- tetragonal ordered InSb<sub>0.5</sub>P<sub>0.5</sub> (space group P4mm): LDA atomic volume 24.4 Å³ per atom
- monoclinic Ta<sub>3</sub>VO<sub>8</sub> (space group P2/m), +2% biaxial strain in the (001) plane: LDA D(E) averaged from about 0.4 eV below to about 0.4 eV above E<sub>F</sub> 0.508 states/eV per atom, DOS spin polarization near E<sub>F</sub> 31.18 %, max. atomic spin moment m<sub>s</sub> 1.683 μ_B
- cubic ReTe<sub>2</sub> (space group Pa-3), -0.8% biaxial strain in the (110) plane: PBE atomic volume 23.3 Å³ per atom
- monoclinic Tm<sub>2</sub>Mn<sub>4</sub>NiB<sub>4</sub> (space group C2/m): PBE atomic volume 12.3 Å³ per atom
- hexagonal MoReTe<sub>4</sub> (space group P-6m2): LDA (remark: doubtful: it includes the strain energy of another functional's geometry) enthalpy of formation -0.05 eV atom⁻¹
- orthorhombic Co<sub>2</sub>NiSi<sub>6</sub> (space group Immm): PBE enthalpy of formation -0.46 eV atom⁻¹
- monoclinic ordered Sc<sub>0.75</sub>Al<sub>0.125</sub>In<sub>0.125</sub>N (space group P2/m), -1% uniaxial strain along [010]: PBE atomic volume 11.3 Å³ per atom
- monoclinic TaNbCN (space group Cm), Cm order with 62% unlike pairs: PET-OMat-S (machine-learned potential) atomic volume 11.3 Å³ per atom
- β-Sn, +3% biaxial strain in the (001) plane, other dimensions held: PBE D(E) averaged from about 0.2 eV below to about 0.2 eV above E<sub>F</sub> 0.546 states/eV per atom, ⟨v<sub>F</sub>⟩ 11.90 10⁵ m/s, total energy per atom referenced to zero strain 16.13 meV/atom, mean in-plane stress (negative in compression) 2.852 GPa
- orthorhombic ordered Zr<sub>0.8</sub>Hf<sub>0.2</sub>O<sub>2</sub> (space group Immm): PBEsol computed lowest direct bandgap 3.475 eV
- orthorhombic BaMgTe<sub>2</sub>O<sub>7</sub> (space group Ama2), +3% uniaxial strain along [100]: r2SCAN (remark: doubtful) hole conductivity effective mass (directional harmonic mean) 2.124 m0
- cubic BaPbNb<sub>2</sub>O<sub>6</sub> (space group Fm-3m): vdW-DF-cx D(E) averaged from about 0.2 eV below to about 0.2 eV above E<sub>F</sub> 0.321 states/eV per atom, VRH shear modulus G 73.73 GPa, E<sub>Hill</sub> 195.6 GPa, C11 348.6 GPa, C12 107.1 GPa, C44 52.39 GPa
- ordered Sb<sub>2</sub>S<sub>1.5</sub>Se<sub>1.5</sub>, 2D form: LDA (remark: doubtful) conduction band minimum below the vacuum level 4.63 eV
- Sc4CuAgAl2 (space group P4/mmm), -2% biaxial strain in the (001) plane: MACE-MPA-0 (machine-learned potential) atomic volume 19.1 Å³ per atom
- CdZnSeTe (space group Pmm2): PBE+D3(BJ) bulk modulus 28 GPa
- rocksalt InN, started as Pmmn: PBE D(E) averaged from about 0.4 eV below to about 0.4 eV above E<sub>F</sub> 0.039 states/eV per atom, total energy per atom referenced to the zinc-blende (B3) structure 204.6 meV/atom
- tetragonal BaSnPb<sub>2</sub>O<sub>6</sub> (space group P4/mmm): PBE (remark: doubtful: it includes the strain energy of another functional's geometry) enthalpy of formation -1.09 eV atom⁻¹
- tetragonal CeRhHg<sub>2</sub>In<sub>3</sub> (space group P-4m2): PBEsol D(E) averaged from about 0.2 eV below to about 0.2 eV above E<sub>F</sub> 1.166 states/eV per atom, DOS spin polarization near E<sub>F</sub> 54.93 %, max. atomic spin moment m<sub>s</sub> 0.603 μ_B
- brookite (TiO<sub>2</sub>), -1.5% uniaxial strain along [010]: revPBE computed lowest direct bandgap 2.368 eV [experiment: unstrained TiO2 (brookite, Pbca): band gap = 3.2 eV (approximate)]
- SnGeS4, sheet, +2% uniaxial strain in its plane, at right angles to a shortest lattice vector, other dimensions held: HSEsol computed lowest direct bandgap 1.989 eV
- hexagonal ordered AlSe<sub>0.5</sub>S<sub>0.5</sub> (space group P-6m2), -0.8% biaxial strain in the (0001) plane: PBE+D3(BJ) computed bandgap energy 1.30 eV
- MgZn3O4 (space group Pmc21), Pmc21 order with 33% unlike pairs: SevenNet-0 (machine-learned potential) atomic volume 12.4 Å³ per atom
- rhombohedral LiBiO<sub>3</sub> (space group R-3): PBEsol computed bandgap energy 1.23 eV [experiment: LiBiO3 (Pccn): optical gap = 1.7 eV (diffuse reflectance)]
- trigonal ordered GeS<sub>1.5</sub>Se<sub>0.5</sub> (space group P3m1): MACE-MPA-0+D3(BJ) (machine-learned potential) C44 9.23 GPa, Poisson's ratio from the Hill-averaged bulk and shear moduli 0.296